SSbU in I4/mmm
functional: HISS
max. atomic spin moment ms: 2.167 μ_B

SrNiS2O in Cmcm
functional: PET-OMat-S (machine-learned potential)
remark: doubtful: it relaxed to a cell whose proportions differ from the given one's by over 8%
volume per atom: 18.7 Å3/atom

Fe5SiZn4 in P4/mmm
functional: PET-OMat-S (machine-learned potential)
modulus of rigidity (Hill average): 54.70 GPa
E_VRH: 144.8 GPa
stiffness matrix element C11: 226.4 GPa
stiffness matrix element C12: 84.41 GPa
stiffness matrix element C13: 120.9 GPa
stiffness matrix element C33: 143.2 GPa

MoS8Sn3 in P3m1
functional: LDA
remark: doubtful: it includes the strain energy of another functional's geometry
formation energy from the elements: -0.51 eV atom⁻¹

Ir3O8Ru in Immm, +3% axial strain in the [100] direction
functional: HSE
average DOS within approximately ±0.4 eV of the Fermi level: 0.338 states/eV per atom
E_strain: 15.55 meV per atom
σ (uniaxial, tension positive): 16.35 GPa

As2N2Nb3Ta in Cm
functional: PET-MAD-S 1.6 (machine-learned potential)
lowest ω_opt(Γ) (< 0 if imaginary): 135.4 cm-1

AlLaZn3 in I4mm
functional: GGA-PBEsol
average DOS within approximately ±0.2 eV of the Fermi level: 0.441 states/eV per atom

Bi2FeO6Ti in R-3, +3% (0001) biaxial strain
functional: LAK
magnetization M: 0.40 μ_B/atom

In4S3Te in Pm
functional: GGA-PBEsol
remark: doubtful: it relaxed to a cell whose proportions differ from the given one's by over 8%
volume per atom: 25.0 Å3/atom

Cu2Pt2Zn in R-3m
functional: PET-OMat-S (machine-learned potential)
formation energy from the elements: -0.11 eV atom⁻¹

Mg2O8Sb2Sr in R-3
functional: GGA-PBEsol
volume per atom: 13.2 Å3/atom

Hf4AlC2Se in P-6m2
functional: RPA@r2SCAN
formation energy from the elements: -1.00 eV atom⁻¹

Ti3PtS8 in P-3m1
functional: r2SCAN+D3(BJ)
volume per atom: 19.1 Å3/atom

Cu3NiTi8 in P4/mmm
functional: HSE
computed VBM–CBM gap: 0.00 eV

Nb3S5Se in P3m1, on the lattice of Re3S5Se
functional: TM
average DOS within approximately ±0.2 eV of the Fermi level: 0.889 states/eV per atom

O6RuSrTe in P312, -0.75% (0001) biaxial strain
functional: mTASK
max. atomic spin moment ms: 1.617 μ_B

La2AgAuGa4 in Amm2
functional: WC
remark: doubtful: it includes the strain energy of another functional's geometry
formation energy from the elements: -0.61 eV atom⁻¹

V2Fe2PtNi3 in I4mm
functional: r²SCAN
lowest ω_opt(Γ) (< 0 if imaginary): 115.3 cm-1

Pt5SbSc in P4/mmm, +1.2% axial strain in the [100] direction
functional: OFR2
volume per atom: 17.2 Å3/atom

SbSn3 in I-42d
functional: r²SCAN
formation energy from the elements: 0.11 eV atom⁻¹

AlCo2Cu2Ir in Imm2, under 6 GPa pressure
functional: HSE
computed VBM–CBM gap: 0.00 eV

As2B5N3 in Cm, +1% (001) biaxial strain
functional: GGA-PBEsol
computed VBM–CBM gap: 0.00 eV

TaAl in P4/mmm
functional: HLE17
average DOS within approximately ±0.2 eV of the Fermi level: 0.454 states/eV per atom
⟨vF⟩: 5.509 10⁵ m/s

AuCuSn6 in R-3
functional: SevenNet-l3i5 (machine-learned potential)
modulus of rigidity (Hill average): 5.10 GPa
E_VRH: 14.79 GPa
stiffness matrix element C11: 65.11 GPa
stiffness matrix element C12: 54.81 GPa
stiffness matrix element C13: 43.81 GPa
stiffness matrix element C33: 47.96 GPa